| Formula | Symmetry | Case | Functional | Starting DFT (r2SCAN) gap for G0W0 [eV] |
|---|---|---|---|---|
| double perovskite Ba₂InNbO₆ | - | - | derived from DFT (r2SCAN) | 4.04 |
| double perovskite Ba₂LuNbO₆ | - | - | derived from DFT (r2SCAN) | 3.47 |
| monoclinic ordered In₀.₇₅Ga₀.₂₅N | Cm, No. 8 | - | derived from DFT (r2SCAN) | 0.37 |
| rhombohedral CuFeO₂ | - | start: r²SCAN | DFT (r2SCAN) | 0.50 |
| zinc-blende InP | F-43m, No. 216 | - | derived from DFT (r2SCAN) | 1.04 |
| cubic AcGaO₃ | Pm-3m, No. 221 | - | derived from DFT (r2SCAN) | 3.92 |
| tetragonal Hg₂Cd₂ZnTe₅ | I-4m2, No. 119 | - | derived from DFT (r2SCAN) | 0.49 |
| tetragonal AgInSiS₄ | I-4, No. 82 | - | derived from DFT (r2SCAN) | 2.25 |
| PtSi3P2 | P1 | - | derived from DFT (r2SCAN) | 0.71 |
| trigonal InSiS₃ | P-31m, No. 162 | - | derived from DFT (r2SCAN) | 2.08 |
| Zn2SnSiN4 | Pmn21 | - | derived from DFT (r2SCAN) | 1.64 |
| monoclinic Bi₂(SeO₃)₂(SeO₄) | C2/c, No. 15 | - | derived from DFT (r2SCAN) | 4.19 |